ordered Cd0.6Zn0.4S0.6Te0.4 [#8], (010) face, 8.3 Å film / PET-OMat-S (machine-learned potential) / surface energy: 0.2 J/m2
PdSr2Ge2 [#12] / DFT (r2SCAN) / lattice constant a: 11.51 Å / lattice constant b: 4.460 Å / lattice constant c: 11.25 Å
Hg3STe2 [#8] / hybrid DFT (HSE06) / calculated band gap: 0.0 eV
In6AlSb7 [P1], neutral In vacancy (site 2 of 6), 28-atom cell, from the pure elements / DFT (r2SCAN) (remark: doubtful) / formation energy: 2.9 eV
Al5TaTi4 [#10] / PET-OMat-S (machine-learned potential) / volume: 16 Å³/atom
LaNbSi3 [P63/mmc] / DFT-PBEsol / density of states within about 0.4 eV of the Fermi level: 0.422 states/eV per atom
Ba2Ir3O8 [C2/m], Cl substituting for O (site 2 of 3), 1 in 16 / hybrid DFT (HSE06) / substitution energy: 0.7 eV
ordered In0.2Ga0.8Sb [#44] / MGGAC / onset of strong absorption (10 per μm): 2.210 eV / reflectance at 589 nm: 37.81 % / refractive index at 193 nm: 0.956 / extinction coefficient at 193 nm: 2.392
hP16-WB3, neutral W self-interstitial, 48-atom cell / DFT (r2SCAN) / density of states within about 0.4 eV of the Fermi level: 0.218 states/eV per atom
Fe2TiSr3O9 [#164], Ni substitutional on Fe, 1 in 6 / r2SCAN+rVV10 / substitution energy: 1.9 eV
VMoTaO6 [P-421m], (001) surface, 17.1 Å film / DFT (r2SCAN) / calculated band gap: 0.0 eV
GaCu2Y2 [#65], (110) face, 7.7 Å film / optPBE-vdW / calculated band gap: 0.0 eV